{"formula": "Sr5B4TeO14", "sg": "P4/mnc", "xc": "r2SCAN", "energy separation between the two highest valence bands [eV]": 0.00}
{"formula": "C14H14CuN8O12", "sg": "P-1", "xc": "r2SCAN+rVV10", "C44 [GPa]": 23.2, "C55 [GPa]": 4.7, "C66 [GPa]": 8.5, "C14 [GPa]": -2.2, "C15 [GPa]": -1.7, "C16 [GPa]": 0.9}
{"formula": "Al5AuIrLa", "sg": "Imm2", "xc": "r2SCAN", "400–700 nm absorption cross section per volume of a sphere in water in the small-particle limit [μm²/μm³]": 15, "700–1350 nm absorption cross section per volume of a sphere in water in the small-particle limit [μm²/μm³]": 5.3}
{"formula": "CuMnBaAs2", "sg": "I-4m2", "xc": "r2SCAN", "site-projected magnetic moment of Ba [μB]": 0.04, "site-projected magnetic moment of Mn [μB]": 3.83, "site-projected magnetic moment of As [μB]": -0.09}
{"formula": "TiPuLi2F8", "sg": "I-4", "xc": "r2SCAN+U", "magnetization [T]": 0.50}
{"formula": "Fe2RhPd", "sg": "P4/mmm", "xc": "r2SCAN", "ε″ (interband, 3 eV)": 17, "ε″ (interband, 5 eV)": 6.3}
{"formula": "Y4InCBi", "sg": "Cmcm", "xc": "r2SCAN", "EFG Vzz (Bi) [×10²¹ V/m²]": -17.7, "EFG asymmetry (Bi)": 0.08, "magnitude of the Bi quadrupole coupling constant [MHz]": 181, "highest zero-field quadrupole resonance frequency of the Bi nuclei [MHz]": 30.1}
{"formula": "AuAgTi2", "sg": "Pmma", "xc": "r2SCAN", "shortest Ti–Au distance [Å]": 2.71, "shortest Ti–Ag distance [Å]": 2.76}